Computed values

1. Al(CH<sub>3</sub>) on Ru(0001): rev-vdW-DF2 minimum bond length from adsorbed-species aluminum to surface ruthenium 2.56 angstrom, internal Al-C bond length of the adsorbate 1.96 angstrom, internal C-H bond length of the adsorbate 1.10 angstrom